DFT results

- GeSi9 (I-4, No. 82), using the SnSi9 cell parameters: GGA-PBE softest optical mode frequency at q = 0 (negative if unstable) 149.2 cm-1, average ε_∞ 13.73, zero-frequency electronic refractive index (directional average) 3.705
- In2Al2PBi3 (Pmm2, No. 25): PET-MAD-S 1.6 (machine-learned potential) softest optical mode frequency at q = 0 (negative if unstable) 33.55 cm-1
- 2H beta-gallium monoselenide, +2.4% (0001) biaxial strain, out-of-plane dimension fixed: PET-MAD-S 1.6+D3(BJ) (machine-learned potential) softest optical mode frequency at q = 0 (negative if unstable) 17.46 cm-1
- SnSiC2 (P3m1, No. 156): MACE-MPA-0 (machine-learned potential) softest optical mode frequency at q = 0 (negative if unstable) 56.45 cm-1
- CuAlC2O6 (R-3), +1.5% biaxial strain in the (0001) plane: MACE-MPA-0 (machine-learned potential) softest optical mode frequency at q = 0 (negative if unstable) 81.10 cm-1
- B2NP (R3m, No. 160): GGA-PBE softest optical mode frequency at q = 0 (negative if unstable) 301.8 cm-1
- PtSSe, ultrathin sheet: PET-OMAD-S (machine-learned potential) softest optical mode frequency at q = 0 (negative if unstable) 209.5 cm-1
- zinc-blende indium monoarsenide, +2.4% (111) biaxial strain, out-of-plane dimension fixed: GFN1-xTB (tight binding) softest optical mode frequency at q = 0 (negative if unstable) 208.1 cm-1
- NiCoAl2 intermetallic (P4/mmm, No. 123), using the RuCoAl2 cell parameters: SevenNet-0 (machine-learned potential) softest optical mode frequency at q = 0 (negative if unstable) 113.8 cm-1
- boron antimonide (BSb), ultrathin sheet, biaxial strain ε_∥ = +2%: GGA-PBEsol softest optical mode frequency at q = 0 (negative if unstable) 115.9 cm-1
- B2NAs (P3m1, No. 156): GFN1-xTB (tight binding) softest optical mode frequency at q = 0 (negative if unstable) 202.2 cm-1
- HfPtS4 (P2/m): LDA softest optical mode frequency at q = 0 (negative if unstable) -98.36 cm-1
- CsCl-type LiHg, -1.5% strain applied along the [110] axis: GGA-PBEsol softest optical mode frequency at q = 0 (negative if unstable) 275.9 cm-1
- titanium monosilicide (TiSi) (Cmmm, No. 65), ε = +2% along [010], all other strain components zero: GGA-PBEsol softest optical mode frequency at q = 0 (negative if unstable) 128.2 cm-1
- zinc cadmium telluride Zn2CdTe3 (Cmc21, No. 36): MACE-MPA-0 (machine-learned potential) softest optical mode frequency at q = 0 (negative if unstable) 36.96 cm-1
- lithium aluminum tin oxide LiAlSn2O6 (Pmm2, No. 25): SevenNet-l3i5 (machine-learned potential) softest optical mode frequency at q = 0 (negative if unstable) -276.6 cm-1
- LaSO (Cmce, No. 64), +0.75% strain applied along the [100] axis: GGA-PBEsol softest optical mode frequency at q = 0 (negative if unstable) 51.29 cm-1
- Pd2Pt3 intermetallic (I4/mmm, No. 139): SevenNet-0 (machine-learned potential) softest optical mode frequency at q = 0 (negative if unstable) 52.11 cm-1
- HfF2I2 (Cmmm, No. 65), pressurized to 1 GPa: PET-OMAD-S+D3(BJ) (machine-learned potential) softest optical mode frequency at q = 0 (negative if unstable) 34.41 cm-1
- iron nickel boride FeNi3B4 (Pm, No. 6): MACE-MPA-0 (machine-learned potential) softest optical mode frequency at q = 0 (negative if unstable) 145.8 cm-1
- Ba2H3NS6 (P-62m): GGA-PBE softest optical mode frequency at q = 0 (negative if unstable) -53.66 cm-1
- ZrHfC2 (R-3m), on the lattice of ZrTaC2: r²SCAN softest optical mode frequency at q = 0 (negative if unstable) 178.3 cm-1
- CoPtPdMn (Pmmm): PET-OMat-S (machine-learned potential) (remark: not the ground state) softest optical mode frequency at q = 0 (negative if unstable) 111.1 cm-1
- potassium tantalum oxide (KTaO3) (Pm-3m, No. 221), -1.6% (001) biaxial strain: GGA-PBEsol softest optical mode frequency at q = 0 (negative if unstable) -107.2 cm-1, average ε_∞ 5.501, zero-frequency electronic refractive index (directional average) 2.345, birefringence n_∥ − n_⊥ relative to the optic axis 0.013 [expt.: unstrained KTaO3 (Pm-3m): electronic permittivity = 4.592; unstrained KTaO3 (cubic perovskite, Pm-3m): refractive index = 2.24 (single crystal, paraelectric phase)]
- Rb2Mg2SbBi (P4mm), on the lattice of K2Mg2SbBi: GGA-PBE softest optical mode frequency at q = 0 (negative if unstable) 57.55 cm-1
- CuBi intermetallic (P63/mmc, No. 194), ε = +3.6% along [1-100], all other strain components zero: PET-MAD-S 1.6 (machine-learned potential) softest optical mode frequency at q = 0 (negative if unstable) 43.46 cm-1
- δ1-molybdenum mononitride: MACE-MPA-0 (machine-learned potential) softest optical mode frequency at q = 0 (negative if unstable) 513.7 cm-1
- Al2PAs (R3m): SevenNet-l3i5 (machine-learned potential) softest optical mode frequency at q = 0 (negative if unstable) 90.12 cm-1
- niobium tantalum oxide NbTa3O8 (P4/mmm, No. 123): MACE-MPA-0 (machine-learned potential) softest optical mode frequency at q = 0 (negative if unstable) -170.1 cm-1
- SrAu2 intermetallic (P6/mmm, No. 191), -1.5% (0001) biaxial strain, out-of-plane dimension fixed: r²SCAN softest optical mode frequency at q = 0 (negative if unstable) 47.02 cm-1
- scandium indium nitride ScInN2 (R-3m, No. 166), -1.5% strain applied along the [0001] axis: GGA-PBEsol softest optical mode frequency at q = 0 (negative if unstable) 140.0 cm-1, average ε_∞ 9.076
- B2 NiMn (Pm-3m, No. 221), +2% (001) biaxial strain: MEAM (force field) softest optical mode frequency at q = 0 (negative if unstable) 294.3 cm-1